Computed values

formula  symmetry  method  remark  net magnetization [Bohr magnetons per atom]
PbZr₃O₈  I4̄2m  r2SCAN meta-GGA  -  0.00
Sr2Bi2O7  Fd-3m  r2SCAN meta-GGA  the magnetic order is undecided  0.03
ZnInGaSnN₄  P4̄2₁m  r2SCAN meta-GGA  -  0.00
Na₄Li₃Ba₈AgTe₈F₈  Pmm2  r²SCAN+rVV10  -  0.00
Pr2RuI2  P-3m1  r²SCAN+rVV10  4f moments left out  0.00
AlTcSi₂₃O₄₇  P1  r2SCAN meta-GGA  -  0.03
Bi₂Si₄O₁₁  P4₂/m  r2SCAN meta-GGA  -  0.00
PbSi₂O₆  P3̄1m  r²SCAN+rVV10  -  0.00
TbCu₂Si₂  I4/mmm  r2SCAN meta-GGA  4f moments left out  0.00
Na₄Cu₆Cd₂As₄S₁₃  I4̄2m  HSE06 hybrid DFT  -  0.00
Na2Li9CuV12O36  C2  r2SCAN meta-GGA  -  0.00
KYPt₄  R3̄m  GGA-PBEsol  -  0.00
Mg4Rh7As6  Im-3m  revTPSS  -  0.00
TiSnF6  Fm-3m  r2SCAN meta-GGA  -  0.00
LiZn₅V₅O₁₇(SO₄)  P1  r²SCANh  -  0.00
LiCa3YMg3SeS7  R3m  r2SCAN meta-GGA  -  0.00
BaZn(PO₄)F  P2₁/c  GGA-PBEsol  -  0.00
Sc₄GeS₂  Cmcm  r2SCAN meta-GGA  -  0.00
Mn₈Fe₃H₂₂  P4̄3m  r2SCAN meta-GGA  -  0.00
CsCu₂NbO₄  I4/mcm  r2SCAN meta-GGA  -  0.00
PbTe₂₃S₁₂O₈₄  P1  r²SCAN+rVV10  -  0.00
NaTl₂Cd(PO₄)₃  C2/c  r²SCAN+rVV10  -  0.00
K2NaNbF6  I4/m  r2SCAN meta-GGA  the magnetic order is undecided  0.20
Rb₄Si₁₁O₂₄  P4̄  r2SCAN meta-GGA  -  0.00
BiGaF8  C2/m  HSE06+D3  -  0.00
ZrCo₂Ge₂  I4/mmm  r2SCAN meta-GGA  -  0.00
BaCaCoN₂  C2/m  r2SCAN meta-GGA  -  0.00
Sc₂Ti₃Si₄  P4₁2₁2  r2SCAN meta-GGA  the magnetic order is undecided  0.04
orthorhombic antiperovskite Ba₃GeO  -  GGA-PBEsol  -  0.00
Cs₄Bi₂O₅  C2/m  r²SCAN+rVV10  -  0.00
CsNaMnAs₂O₆  Pc  r²SCAN+U  -  0.00
Nd₂Pd₂O₇  Fd3̄m  r2SCAN meta-GGA  4f moments left out  0.00